Within LDA, Al₃P₂As (space group Imm2) is found to have a volume per atom of 20.8 A^3/atom. Within PBEsol, PtSi₂ (space group Pnnm) is found to have a volume per atom of 15.7 A^3/atom. Co₂In₃ (space group P3̄m1) was studied in HISS (remark: doubtful), where its volume per atom equals 19.9 A^3/atom. SrO₄I₂ (space group Ccce) was studied in r2SCAN+rVV10, where its volume per atom equals 18.7 A^3/atom. Within LDA, In₂PSb (space group P3m1) is found to have a volume per atom of 29.1 A^3/atom. CaCuSi₃ (space group I4mm) was studied in SevenNet-0 (machine-learned potential), where its volume per atom equals 16.8 A^3/atom. MgCd₂Hg₂S₅ (space group Imm2) was studied in r2SCAN, where its volume per atom equals 25.1 A^3/atom. Within HSE06, Ba₂Ca₂Au₄AsP₃ (space group Cm) is found to have a volume per atom of 23.5 A^3/atom.